Computed values

crystal, case, functional, remark, result
bare Si(001)-2×1 surface with one Ge atom buried just below the reaction site, "reaction PH3(g) → PH2* + H* (dissociative adsorption) at the two atoms of one dimer (bare Si and bare Si), surface cell area 2.36 nm²", transition-state theory on HSE06-D3(BJ)//r2SCAN+rVV10, r2SCAN+rVV10 missed its lab check on barriers, "log10 of the rate constant of crossing the barrier in s⁻¹ (from the adsorbed state, 400 °C) 7.2; log10 of the rate constant of crossing the barrier in s⁻¹ (from the adsorbed state, 600 °C) 8.4; log10 of the rate constant of crossing the barrier in s⁻¹ (from the adsorbed state, 800 °C) 9.2; log10 of the rate constant of crossing the barrier in s⁻¹ (from the adsorbed state, 1000 °C) 9.7"
α-cristobalite SiO2(101) with 4.9 single silanols per nm², "reaction O-SiMe3* + SiH2Cl2 → O-SiH2Cl* + SiMe3Cl (inhibitor's displacement; following O-H* + SiMe3(NMe2) → O-SiMe3* + HNMe2; the grafted Si is bonded to one O of the surface), 1.63 nm² cell", transition-state theory on ωB97M-V//r2SCAN+rVV10, not checked against measurements, "log10 of the rate constant of crossing the barrier in s⁻¹ (from the adsorbed state, 300 °C) -9.2; log10 of the rate constant of crossing the barrier in s⁻¹ (from the adsorbed state, 400 °C) -6.3"
otherwise H-terminated Si(001)-(2×1), "reaction SiH2CH3* → SiH* + CH4(g) (elimination from an adsorbed fragment; the group's CH3 leaves with one of its own H atoms) at the two atoms of one dimer (Si-SiH2CH3 and Si-H), surface cell area 2.36 nm²", transition-state theory on ωB97M-V//r2SCAN+rVV10, not checked against measurements, log10 of the rate constant of crossing the barrier in s⁻¹ (400 °C) -8.2; log10 of the rate constant of crossing the barrier in s⁻¹ (600 °C) -3.2; log10 of the rate constant of crossing the barrier in s⁻¹ (800 °C) -0.1; log10 of the rate constant of crossing the barrier in s⁻¹ (1000 °C) 2.1
otherwise H-terminated Ge(001)-(2×1), "reaction SnH3* → SnH* + H2(g) (elimination from an adsorbed fragment; the group's H leaves with one of its own H atoms) at the two atoms of one dimer (Ge-SnH3 and Ge-H), surface cell area 2.56 nm²", transition-state theory on ωB97M-V//r2SCAN+rVV10, not checked against measurements; a higher saddle may lie on the way; a lower path may exist; the surface rearranged as it relaxed, log10 of the rate constant of crossing the barrier in s⁻¹ (300 °C) -0.6; log10 of the rate constant of crossing the barrier in s⁻¹ (400 °C) 1.4; log10 of the rate constant of crossing the barrier in s⁻¹ (500 °C) 2.9
β-Si3N4(0001) terminated with 6.0 NH2 and 6.0 NH groups per nm², "reaction N-BCl2* + NH3 + NH3 → N-BCl(NH2)* + NH3·HCl (co-reactant's ligand exchange; following N-H* + BCl3 → N-BCl2* + HCl; the grafted B is bonded to one NH of the surface), surface cell area 1.50 nm²", transition-state theory on ωB97M-V//r2SCAN+rVV10, r2SCAN+rVV10 missed its lab check on barriers; the products lie above the transition state, "log10 of the rate constant of crossing the barrier in s⁻¹ (from the adsorbed state, 100 °C) 6.5; log10 of the rate constant of crossing the barrier in s⁻¹ (from the adsorbed state, 200 °C) 7.8; log10 of the rate constant of crossing the barrier in s⁻¹ (from the adsorbed state, 300 °C) 8.7; log10 of the rate constant of crossing the barrier in s⁻¹ (from the adsorbed state, 400 °C) 9.3"